Crystal; Space group; Case; Theory; Result
Zn2HgSTe2; Imm2, #44; -; HSE; calculated direct band gap 1.080 eV
LaScIn2N4; C2/m, #12; -; r2SCAN+D3(BJ)-ATM; calculated VBM–CBM gap 1.9 eV
WSe3; Pm-3m, #221; +2.4% biaxial strain in the (001) plane; GGA-PBEsol; average in-plane stress (tensile positive) 3.863 GPa
ScSnTe; P4/nmm, #129; -1% biaxial strain in the (001) plane; LDA; mean atomic volume 23 A^3/atom